Calculated properties

1. monoclinic HfO2 (P21/c), Se_{O} center, charge -1, spin 1/2, on the O site with 3 Hf at a mean 2.08 Å, about C1 symmetry, nucleus: Hf with 7 O at 2.05 to 2.24 Å, 3.48 Å from the atom with the most spin: DD-PBE0 on HSE06 geometries (remark: hardly checked against measurements for such a metal; the orbital term is left out, and may be large; the isotropic part lacks core polarization) ¹⁷⁷Hf isotropic hyperfine parameter a_iso 8.03 MHz, dipolar ¹⁷⁷Hf hyperfine coupling constant T (A∥ = a_iso + 2T) -0.34 MHz